r2SCAN+rVV10 gives Tl<sub>2</sub>ErCl<sub>5</sub> (Pnma) a single-particle level of the hole polaron measured from the VBM of 1.11 eV, a self-trapping energy E<sub>ST</sub> of a hole of 0.18 eV and a hole hopping activation energy E<sub>a</sub> of 0.179 eV.
r²SCAN gives Hf(CN<sub>2</sub>)<sub>2</sub> (Pbcn) a single-particle level of the hole polaron measured from the VBM of 1.14 eV and a self-trapping energy E<sub>ST</sub> of a hole of 0.23 eV.
r²SCAN predicts that mullite-type Al<sub>5</sub>O<sub>6</sub>(BO<sub>3</sub>) has a single-particle level of the hole polaron measured from the VBM of 2.64 eV and a self-trapping energy E<sub>ST</sub> of a hole of 1.17 eV.
r²SCAN predicts that Mg<sub>3</sub>NF<sub>3</sub> (Pm-3m) has a single-particle level of the hole polaron measured from the VBM of 2.59 eV and a self-trapping energy E<sub>ST</sub> of a hole of 1.05 eV.
r²SCAN gives K<sub>2</sub>ZnGe<sub>2</sub>O<sub>6</sub> (C222<sub>1</sub>) a single-particle level of the hole polaron measured from the VBM of 2.19 eV and a self-trapping energy E<sub>ST</sub> of a hole of 0.763 eV.
r2SCAN+rVV10 gives Sb<sub>2</sub>TeO<sub>6</sub> (C2/c) a single-particle level of the hole polaron measured from the VBM of 0.87 eV and a self-trapping energy E<sub>ST</sub> of a hole of 0.33 eV.
r²SCAN gives PbSb2O6-type CaSb<sub>2</sub>O<sub>6</sub> a single-particle level of the hole polaron measured from the VBM of 1.97 eV and a self-trapping energy E<sub>ST</sub> of a hole of 0.757 eV.
r²SCAN gives Y2O2(O2) (C2/m) a single-particle level of the hole polaron measured from the VBM of 2.08 eV and a self-trapping energy E<sub>ST</sub> of a hole of 0.81 eV.
r²SCAN predicts that Bi<sub>4</sub>Ta<sub>2</sub>O<sub>11</sub> (P-1) has a single-particle level of the hole polaron measured from the VBM of 1.38 eV and a self-trapping energy E<sub>ST</sub> of a hole of 0.591 eV.
r²SCAN predicts that Bi2O2(SeO4) (C2/c) has a single-particle level of the hole polaron measured from the VBM of 0.91 eV and a self-trapping energy E<sub>ST</sub> of a hole of 0.29 eV.
r²SCAN predicts that ferroelectric LiNbO<sub>3</sub> has a single-particle level of the hole polaron measured from the VBM of 2.11 eV and a self-trapping energy E<sub>ST</sub> of a hole of 0.727 eV.
r²SCAN predicts that BaNdGaO<sub>4</sub> (P2<sub>1</sub>2<sub>1</sub>2<sub>1</sub>) has a single-particle level of the hole polaron measured from the VBM of 2.03 eV and a self-trapping energy E<sub>ST</sub> of a hole of 0.595 eV.